Task: estimate the r2SCAN+rVV10 result for Bi8Se3 [R-3m].
Answer: E_f -0.19 eV per atom

Task: estimate the rev-vdW-DF2 result for As2S2Te [C2/m, no. 12].
Answer: E_f -0.10 eV per atom

Q: What does r2SCAN+rVV10 give for Ba2O5Sc2 [Ima2, no. 46]?
A: The E_f is -3.47 eV per atom.

Task: estimate the r2SCAN+rVV10 result for AsS4Y [P-1, no. 2].
Answer: E_f -1.02 eV per atom

Task: estimate the DFT-r2SCAN result for InScTe3 [Cmc2_1, no. 36].
Answer: E_f -0.93 eV per atom

Task: estimate the DFT-r2SCAN result for ZnAl4As4Se [R3m].
Answer: E_f -0.67 eV per atom

Q: What does DFT-r2SCAN give for half-Heusler LiCaP [F-43m]?
A: The E_f is -1.11 eV per atom.

Task: estimate the r2SCAN+U result for Mg5VO6 [C2/m].
Answer: E_f -2.88 eV per atom